{"compound": "(101) surface of α-cristobalite SiO2 with 4.9 Q³ silanols/nm²", "system": "band of the Hf-Cl stretch of Cl bonded to Hf (the higher in wavenumber of 2 such; one mode per cell) at the reacting site after the step Ta-O-H* + HfCl4 → Ta-O-HfCl3* + HCl (earlier: TaCl5 binds at O-H and loses Cl as HCl, then H2O replaces the grafted group's Cl with OH, releasing HCl (four times)), in-plane cell area of 1.6 nm²", "method": "r2SCAN+rVV10", "remark": "the product may have lower forms", "average length of the bonds undergoing the stretching vibration [Å]": 2.318, "Cartesian force constant of the bonded pair projected onto the bond axis [eV/Å²]": 14.8}
{"compound": "Si(100)-(2×1), with one OH and one H on each dimer, and every OH on the same side of the row", "system": "band of the antisymmetric Mo-O stretch of O bonded to Mo (one mode per cell) at the reacting site before the step O-H* + O-MoO2Cl* → (O)2MoO2* + HCl (earlier: MoO2Cl2 binds at O-H and loses Cl as HCl), 1.2 nm² cell", "method": "PBEsol", "remark": "another conformer than in r2SCAN+rVV10", "average length of the bonds undergoing the stretching vibration [Å]": 1.705}
{"compound": "aminated monoclinic HfO2(001) with surface densities of 3.8 bridging NH2/nm² and 3.8 bridging OH/nm²", "system": "band of the antisymmetric N-H stretch of NH2 bonded to two Hf (3 modes per cell) at the reacting site before the step N-H* + HfCl4 → N-HfCl3* + HCl, in-plane cell area of 1.1 nm²", "method": "PBEsol", "average length of the bonds undergoing the stretching vibration [Å]": 1.024}
{"compound": "NH2/NH-terminated amorphous Si3N4 (4.3 NH2/nm², 4.3 NH/nm²)", "system": "band of the antisymmetric N-H stretch of weakly hydrogen-bonded NH2 bonded to Hf and Si (one mode per cell) at the reacting site after the step N-H* + HfCl4 → N-HfCl3* + HCl, in-plane cell area of 1.2 nm²", "method": "PBEsol", "remark": "one small patch, and a learned potential made the glass; the product may have lower forms", "average length of the bonds undergoing the stretching vibration [Å]": 1.027}
{"compound": "bare Cu(111)", "system": "band of the C-C stretch of CH bonded to two C (mixed with the C-C stretch of CH bonded to two C and Cu; bend of CH bonded to two C and Cu; one mode per cell) at the reacting site after the step RuCp2 → Ru(C5H5)* + C5H5*, 0.9 nm² cell", "method": "rev-vdW-DF2", "remark": "the product may have lower forms", "average length of the bonds undergoing the stretching vibration [Å]": 1.428}
{"compound": "uncovered (111) face of iridium", "system": "band of the antisymmetric C-H stretch of CH3 bonded to Pt (6 modes per cell) at the reacting site after the step Pt(MeCp)Me3 → C9H15Pt* + H* (Pt(MeCp)Me3 dissociates at a C-H bond of the ring's methyl), in-plane cell area of 1.0 nm²", "method": "r2SCAN+rVV10", "remark": "the product may have lower forms", "average length of the bonds undergoing the stretching vibration [Å]": 1.092, "Cartesian force constant of the bonded pair projected onto the bond axis [eV/Å²]": 30.7}
{"compound": "GaN(10-10) with 1 ML OH atop surface Ga and 1 ML H atop surface N (one per site)", "system": "band of the Ga-O stretch of OH bonded to Ga (mixed with the antisymmetric Ga-N stretch of NH bonded to three Ga; 6 modes per cell), in-plane cell area of 1.0 nm²", "method": "rev-vdW-DF2", "average length of the bonds undergoing the stretching vibration [Å]": 1.843}
{"compound": "Ge(111) with 100% of its topmost atoms present as Ge–H (one H each)", "system": "band of the antisymmetric C-H stretch of CH3 bonded to N (the higher in wavenumber of 2 such; 3 modes per cell) at the reacting site after the step Ge-H* + Hf(NMe2)4 → Ge-Hf(NMe2)3* + HNMe2, in-plane cell area of 1.2 nm²", "method": "r2SCAN+rVV10", "remark": "the product may have lower forms", "average length of the bonds undergoing the stretching vibration [Å]": 1.092, "Cartesian force constant of the bonded pair projected onto the bond axis [eV/Å²]": 29.9}